First-principles data

LDA predicts that YLuSc2O6 (yttrium lutetium scandium oxide) (No. 146) (remark: doubtful) has a hole mass (harmonic mean over directions) of 1.231 m_e.

PBEsol gives neutral N_i in hcp Pd (No. 194) (vs. pure elements, 36 atoms/cell) a defect formation energy of 0.77 eV.

revPBE predicts that S_Cl in fluorite-type Cl2Sr (No. 225) (on 1 of 16 sublattice sites) has a net spin moment of the cell of 1 μB and a largest spin moment on one atom of 0.775 μB.

r2SCAN0 gives neutral V_Mg (site 1 of 3) in Mg2ZnO3 (magnesium zinc oxide) (No. 164) (48-atom supercell) a calculated gap between filled and empty levels of 0.000 eV, a net spin moment of the cell of 2 μB and a largest spin moment on one atom of 0.300 μB.

HSE06@PBE gives S substituting for Te (site 1 of 2) in Zn2SeTe (P2) (1 in 6) a calculated widest gap near the Fermi level of 1.309 eV and a calculated gap between filled and empty levels of 1.309 eV. Measurements on undoped ZnSe0.5Te0.5 (alloy, F-43m) find a band gap of 2.12 eV.

r2SCAN predicts that a neutral Si-on-C antisite in Si4GeC3 (P-43m) (64-atom cell) has a mean outward shift of the defect site's first shell of neighbours of 0.304 Å and a largest shift of a host atom of 0.309 Å.

PBE gives intermetallic CoNiAl2(110) (No. 123) (8.0 Å thick) a work function of 4.82 eV.

optB86b-vdW predicts that Na2TaNbO6 (sodium tantalum niobium oxide) (No. 83) (remark: doubtful: it includes the strain energy of another functional's geometry) has an energy of mixing from NaNbO3 and NaTaO3 in the P4/mbm structure of 0.300 meV/atom.

HSE06 predicts that C4GeSiSn4 (No. 82) (remark: doubtful: it includes the strain energy of another functional's geometry) has an energy of mixing from Si5C4Ge and Sn5C4Ge in the I-4 structure of 25.26 meV/atom.

PBEsol gives Si_Al in intermetallic RuCuAl2 (No. 123) (on 1 of 16 sublattice sites) a substitution energy of 0.17 eV.

PBE+D3(BJ) predicts that a 2D form of BiSbSeTe2 (No. 160) (2 layers thick) (remark: doubtful) has an electron affinity of 4.41 eV.

PBEsol predicts that the (001) surface of rock-salt CsCl (Fm-3m) (10.3 Å film) has an ionization potential of 5.83 eV. Experiment gives CsCl (Pm-3m) an ionisation energy of 7.71 eV (photoelectric threshold).